Calculations on PbNiCl₆ (R3̄) with EV93 yield a theoretical minimum direct band gap of 0.724 eV.
With PET-OMat-S (machine-learned potential), we obtain for Mo₂PtSe₂Te₄ (P6̄m2) (remark: doubtful: it includes the strain energy of another functional's geometry) an enthalpy of formation of -0.17 eV atom⁻¹.